According to PBEsol, neutral interstitial francium (Fr(i)) in FrMnO6At (space group No. 149) (27-atom supercell) (remark: not the ground state) has a calculated largest energy gap near the Fermi level of 0.628 eV and a calculated energy separation between the highest filled and lowest empty states of 0.016 eV. According to GW (G0W0 from r2SCAN), phosphorus at the nitrogen position (P(N)) (site 7 of 7) in Ga3Al4N7 (space group No. 160) (P doping level: 3.57%) has a calculated largest energy gap near the Fermi level of 2.734 eV and a calculated energy separation between the highest filled and lowest empty states of 2.734 eV. At the HSE06 level, a neutral vacant mercury site (Va(Hg)) (site 1 of 5) in MgHg5SeTe5 (space group No. 1) (36-atom supercell) shows a calculated largest energy gap near the Fermi level of 0.342 eV and a calculated energy separation between the highest filled and lowest empty states of 0.000 eV. At the HSE06 level, phosphorus at the arsenic position (P(As)) (site 1 of 7) in In3Al4As7 (space group No. 8) (sublattice concentration 1/21) shows a calculated largest energy gap near the Fermi level of 1.481 eV and a calculated energy separation between the highest filled and lowest empty states of 1.481 eV. According to B3PW91, alpha-quartz SiO2 (space group P3221) has a calculated largest energy gap near the Fermi level of 8.063 eV and a calculated energy separation between the highest filled and lowest empty states of 8.063 eV. Experimentally, SiO2 (P3221) has a band gap of 9.0 eV (quartz, approximate). According to HSE06, a neutral K vacancy in Rb2KNbO4 (space group I-42m) (40-atom cell) has a calculated largest energy gap near the Fermi level of 4.468 eV, a calculated energy separation between the highest filled and lowest empty states of 0.081 eV, a total spin magnetic moment of the cell of 1 μB and a maximum local spin moment of 0.135 μB. At the HSE06 level, neutral interstitial oxygen (O(i)) in Na3POS3 (space group No. 36) (32-atom supercell) shows a calculated largest energy gap near the Fermi level of 4.173 eV and a calculated energy separation between the highest filled and lowest empty states of 4.173 eV. At the PBEsol level, a neutral C interstitial in KNbO3 (space group Amm2) (30-atom cell) (remark: doubtful) shows a calculated largest energy gap near the Fermi level of 0.739 eV. According to HSE06, tungsten at the silicon position (W(Si)) (site 4 of 8) in 24R-SiC (W doping level: 4.17%) has a calculated largest energy gap near the Fermi level of 1.108 eV, a calculated energy separation between the highest filled and lowest empty states of 0.462 eV, a total spin magnetic moment of the cell of 2 μB and a maximum local spin moment of 0.953 μB. As measured, undoped SiC (24R, R3m) has a band gap of 2.73 eV (8 K, exciton energy gap). According to HSE06, a neutral Al-on-Sc antisite (site 2 of 4) in YSc4AlN6 (space group Pm) (24-atom cell) has a calculated largest energy gap near the Fermi level of 1.442 eV and a calculated energy separation between the highest filled and lowest empty states of 1.442 eV. According to HISS, Mg3BN3 (space group No. 123) has a calculated largest energy gap near the Fermi level of 1.831 eV and a calculated energy separation between the highest filled and lowest empty states of 1.831 eV. According to HLE17, FrAt (space group No. 221) has a calculated largest energy gap near the Fermi level of 3.824 eV and a calculated energy separation between the highest filled and lowest empty states of 3.824 eV. According to rVV10, silicon at the gallium position (Si(Ga)) (site 3 of 4) in ordered GaSe0.25S0.75 (space group No. 187) (sublattice concentration 1/32) has a calculated largest energy gap near the Fermi level of 0.642 eV and a calculated energy separation between the highest filled and lowest empty states of 0.000 eV. According to B1WC, rubidium on the potassium site in monoclinic KGaH (space group C2/m) (1 out of 24) (remark: doubtful) has a calculated largest energy gap near the Fermi level of 0.457 eV and a calculated energy separation between the highest filled and lowest empty states of 0.457 eV. At the HSE06 level, ordered ZnS0.25Se0.75 (space group No. 8) shows a calculated largest energy gap near the Fermi level of 2.544 eV and a calculated energy separation between the highest filled and lowest empty states of 2.544 eV. According to HSE06, cadmium at the tantalum position (Cd(Ta)) in trirutile ZnTa2O6 (sublattice concentration 1/8) has a calculated largest energy gap near the Fermi level of 2.811 eV, a calculated energy separation between the highest filled and lowest empty states of 0.000 eV, a total spin magnetic moment of the cell of 3 μB and a maximum local spin moment of 0.368 μB. Experimentally, undoped ZnTa2O6 (Pbcn) has a band gap of 4.36 eV. According to BEEF-vdW, ordered ZnS0.5Te0.5 (space group No. 8) has a calculated largest energy gap near the Fermi level of 0.357 eV and a calculated energy separation between the highest filled and lowest empty states of 0.357 eV. In experiments on ZnS0.5Te0.5 (alloy), the band gap is 2.36 eV. According to BLYP, Bi2O2Se (space group No. 139) has a calculated largest energy gap near the Fermi level of 0.312 eV and a calculated energy separation between the highest filled and lowest empty states of 0.312 eV. At the r2SCAN+D3(BJ) level, arsenic at the selenium position (As(Se)) (site 5 of 6) in ordered SnS0.5Se1.5 (space group No. 1) (sublattice concentration 1/12) (remark: doubtful) shows a calculated largest energy gap near the Fermi level of 0.537 eV. According to HSEsol, ordered KCu2NbTe0.25Se3.75 (space group No. 8) has a calculated largest energy gap near the Fermi level of 2.240 eV and a calculated energy separation between the highest filled and lowest empty states of 2.240 eV. At the PBEsol level, cadmium at the iron position (Cd(Fe)) in La2FeAlO6 (space group No. 87) (sublattice concentration 1/4) (remark: not the ground state; doubtful) shows a calculated largest energy gap near the Fermi level of 0.300 eV. According to HSE06, iodine at the tellurium position (I(Te)) (site 2 of 3) in ordered Cd0.5Zn0.5Se0.25Te0.75 (space group No. 156) (sublattice concentration 1/12) has a calculated largest energy gap near the Fermi level of 0.925 eV and a calculated energy separation between the highest filled and lowest empty states of 0.000 eV. At the HSE06 level, a neutral vacant phosphorus site (Va(P)) (site 3 of 4) in ordered In0.25Al0.75P (space group No. 160) (32-atom supercell) shows a calculated largest energy gap near the Fermi level of 0.435 eV and a calculated energy separation between the highest filled and lowest empty states of 0.000 eV. According to DD-PBE0, a neutral O interstitial in TeP2O6F2 (space group P-3) (33-atom cell) has a calculated largest energy gap near the Fermi level of 6.522 eV and a calculated energy separation between the highest filled and lowest empty states of 6.522 eV. At the PBE0 level, indium at the gallium position (In(Ga)) (site 2 of 2) in MnGa2S2Se2 (space group No. 1) (sublattice concentration 1/10) shows a calculated largest energy gap near the Fermi level of 3.389 eV, a calculated energy separation between the highest filled and lowest empty states of 3.389 eV, a total spin magnetic moment of the cell of 25 μB and a maximum local spin moment of 4.498 μB. At the HSE06 level, ordered Cd0.4Zn0.6S0.2Te0.8 (space group No. 8) shows a calculated largest energy gap near the Fermi level of 1.055 eV and a calculated energy separation between the highest filled and lowest empty states of 1.055 eV. At the HSE06 level, indium at the cadmium position (In(Cd)) in ordered Mg0.4Cd0.4Zn0.2Te (space group No. 119) (In doping level: 10%) (remark: doubtful: the k-mesh, or the interpolation on it, may be too coarse) shows a calculated largest energy gap near the Fermi level of 1.607 eV, a total spin magnetic moment of the cell of 1 μB and a maximum local spin moment of 0.162 μB. According to LDA, chlorine at the sulfur position (Cl(S)) (site 3 of 3) in Ca6S5 (space group No. 12) (sublattice concentration 1/15) has a calculated largest energy gap near the Fermi level of 1.908 eV and a calculated energy separation between the highest filled and lowest empty states of 0.000 eV. At the LDA+U level, nitrogen at the oxygen position (N(O)) in Cs2PuO2Cl4 (space group No. 12) (N doping level: 12.5%) (remark: doubtful) shows a calculated largest energy gap near the Fermi level of 1.722 eV. At the PBEsol0 level, neutral antimony on the arsenic site (Sb(As)) (site 2 of 3) in In6P2As3Sb (space group No. 1) (24-atom supercell) (remark: doubtful) shows a calculated largest energy gap near the Fermi level of 0.847 eV and a calculated energy separation between the highest filled and lowest empty states of 0.847 eV. At the HSE06 level, Be2Ge2P3As (space group C2) shows a calculated largest energy gap near the Fermi level of 1.509 eV and a calculated energy separation between the highest filled and lowest empty states of 1.509 eV. At the r2SCANh level, iron at the tungsten position (Fe(W)) in monoclinic ZnWO4 (sublattice concentration 1/4) (remark: doubtful: the cell isn't fully relaxed) shows a calculated largest energy gap near the Fermi level of 1.510 eV, a total spin magnetic moment of the cell of 2 μB and a maximum local spin moment of 2.118 μB.